DFT-PBE run on zinc-blende CdSe (F-43m) finished: theoretical smallest valence-to-conduction band gap at the same k-point = 0.595 eV; vs experiment: band gap 1.7 eV (sphalerite, 300 K, direct)